Calculated properties

We ran r²SCAN on r²SCAN+rVV10 geometries on intact adsorbed SiF2 on a-SiO2 (4.1 OH/nm²) (θ = 0.69 nm⁻²) (remark: one small patch, and a learned potential made the glass; the surface is metastable, as it has a lower form; at best metastable, as a reacted form is lower) and found that its shift of the vacuum level by the adsorbate (relative to the adsorbate-free surface) is 0.46 eV.